First-principles data

According to rev-vdW-DF2, monoclinic SnSrO2 in P21/m has a formation energy of -2.17 eV/atom. At the PBEsol level, monoclinic Zn4CdMgO6 in Cm shows a formation energy of -1.59 eV/atom. At the RPBE level, orthorhombic BiSbO2Te2 in Cmmm (remark: doubtful: it includes the strain energy of another functional's geometry) shows a formation energy of -0.42 eV/atom. According to vdW-DF-cx, tetragonal Ti2PbSrO6 in P4/mmm has a formation energy of -3.06 eV/atom.